NaLiTiTeO6 in R3
functional: DD-PBE0
calculated direct gap Eg,dir: 5.709 eV
median ħω of optical transitions: 10.93 eV

tetragonal zirconium oxide (ZrO₂) in P4₂/nmc, #137
functional: HSE06
effective mass of electrons: 0.79 mₑ

tetragonal barium hafnium oxide (Ba₄Hf₃O₁₀) in I4/mmm, #139, [001] axis strained by -3%, remaining dimensions unchanged
functional: PET-OMAD-S (machine-learned potential)
strain energy: 11.59 meV atom⁻¹
stress along the uniaxial loading direction (positive for tension): -8.599 GPa

KLaFeCl6 in P312
functional: PBEsol
enthalpy of formation: -1.7 eV per atom

montroydite (HgO), (010) biaxial strain, ε∥ = -2.4%, ε⊥ = 0
functional: HSE06+D3
remark: doubtful
hole effective mass (harmonic mean over directions): 1.179 mₑ

orthorhombic Rh₃NiAl₆ intermetallic in Amm2, #38, at 8 GPa
functional: PBEsol
DOS near EF (about ±0.2 eV): 0.431 states/eV per atom

InSiTe3 in P-31m
functional: LDA
calculated direct gap Eg,dir: 0.584 eV

rhombohedral AsBiSe₃ in R3m, #160
functional: HSE06+D3
average volume per atom: 26 Å^3/atom

rhombohedral Bi₆GeTe₁₀ in R3̄m, #166, (0001) biaxial strain, ε∥ = -3.6%, ε⊥ = 0
functional: r²SCAN+D3(BJ)
mean distance to the closest neighbouring atom: 3.022 Å
shortest Bi–neighbor distance in the first coordination shell: 3.014 Å
distance from bismuth to the furthest atom in its first coordination sphere: 3.216 Å

rhombohedral chromium gallium titanium selenide (Cr₃GaTiSe₈) in R3m, #160, ↑↑↓ spin order
functional: M06-SX
maximum local spin moment: 3.210 μ_B

monoclinic copper mercury indium sulfide (CuHg₂InS₄) in Cm, #8
functional: PET-MAD-S 1.6 (machine-learned potential)
bulk modulus B: 58 GPa

tetragonal magnesium zinc mercury telluride (MgZnHg₂Te₄) in I4̄2m, #121
functional: optB88-vdW
remark: without LO-TO splitting
top zone-centre optical mode: 249 cm⁻¹